Simulation summary

Q: What does ωB97X-D3(BJ) give for the gas-phase ligand exchange Pt(MeCp)(CH3)3 + SiH2I2 → Pt(MeCp)(CH3)2I + SiH2ICH3?
A: The r_Pt–I (new bond in product 1) is 2.59 Å, the Pt-I Mayer BO (bond formed, product 1) is 0.82 and the Hirshfeld charge q(Pt) in the first product is 0.45 e.